First-principles data

Compound  Case  Functional  Remark  Stable charge state q at EF = EV (GaN) [e]  q (EF at GaN CBM) [e]
N vacancy with added F near the interface of Si₃N₄ on the polar faces of GaN  distance from interface 2 6.0 Å, within GaN, (000-1) N-face in contact with Si₃N₄  r²SCAN  one site in one model; shallow levels aren't counted  2  0.00
near-interface interstitial H atom in the pseudomorphic Al₀.₅Ga₀.₅N-on-GaN(0001) stack  6.3 Å into Al₀.₅Ga₀.₅N from interface 1, Ga-face (0001) GaN against Al₀.₅Ga₀.₅N, bonded to 1 Ga + 1 N at charge +1 and to 1 Al + 2 Ga at charge -1  HISS  one site in one model; shallow levels aren't counted; its depth differs with its charge  1  -1
V_O near the Al₂SiO₅/GaN(0001) interface  4.0 Å into amorphous Al₂SiO₅ from interface 1 (Ga face, (0001), of GaN against Al₂SiO₅), site bonded to 2 Al + 1 Si  HISS  one site in one model; shallow levels aren't counted; a nearby site is lower; a lower state of another sort isn't counted; includes a wider rearrangement of the stack; a lower structure may be missing  2  0.00
an Al vacancy near the interface of pseudomorphic Al0.25Ga0.75N on GaN(0001)  3.5 Å into the Al0.25Ga0.75N from interface 2, the N face, (000-1), of GaN against Al0.25Ga0.75N, at a site bonded to 4 N  TASK  one site in one model; shallow levels aren't counted; the defect moves or rebonds away from this site  3  -3
an O vacancy with added 2 H near the interface of SiO2 on the polar faces of GaN  2.5 Å into the amorphous SiO2 from interface 1, the Ga face, (0001), of GaN against SiO2  HISS  one site in one model; shallow levels aren't counted; the passivant doesn't stay bonded at the defect; the defect moves or rebonds away from this site  4  0.00